DFT results

crystal & symmetry & system & functional & remark & result \\
\hline
InF$_{3}$ (01$\bar{1}$2) & - & ligand transfer F* + BCl3 → Cl* + BFCl2, which hands Cl to a top In atom (originally bonded to 6 F; already with 2 Cl in place of as many F), 1.17 nm² slab cell & ωB97M-V//r²SCAN+rVV10 & r2SCAN+rVV10 missed its lab check on barriers; other bonds change too; the product has a lower form; the saddle may be that of another motion & max_(i<j) (E$_{j}$ − E$_{i}$) along the reaction path, including desorption 1.49 eV \\
SiH$_{3}$CH$_{3}$* → SiH$_{2}$CH$_{3}$* + H* on Cl-precovered, Si-terminated tetragonal WSi$_{2}$(112) (8.0 Cl/nm²) & - & slab cell with a surface area of 1.24 nm² & harmonic transition-state theory on RPBE//rev-vdW-DF2 & the surface itself rearranges; the layer rearranges into a lower form than its reference; the layer has a lower arrangement that the search missed; counts from the reactant's rearranged layer; the top may be too high, as its layer is in a higher form than the reactant's; may include a further rebuilding of the surface; the reactant is unbound in this method, so this means little & log10(k$_{1}$/s⁻¹), forward step, T = 200 °C -16.7; log10(k$_{1}$/s⁻¹), forward step, T = 300 °C -11.8; log10(k$_{1}$/s⁻¹), forward step, T = 400 °C -8.4 \\
bare Mo(110) & - & band of the antisymmetric deformation of CH3 bonded to O (2 modes per cell) at the reacting site before the step OMe* + H* → MeOH (earlier: MeOH dissociates at a bond to H), 1.1 nm² cell & r²SCAN+rVV10 & such values missed their lab check in r2SCAN+rVV10 & intensity-weighted mean harmonic frequency 1467 cm⁻¹; harmonic vibrational frequency upon H-to-D isotopic substitution 1059 cm⁻¹ \\
3C-SiC & F-43m & Br on C's site, charge +1, no free-carrier scattering, 1e20 defects/cm³ & r²SCAN + T-matrix and Boltzmann transport & this method missed its lab check on dopants that give free carriers; may not be converged in the phonon mesh & κ$_{lat}$ at room temperature with the defects modeled as pure mass disorder 229 W/(m·K) \\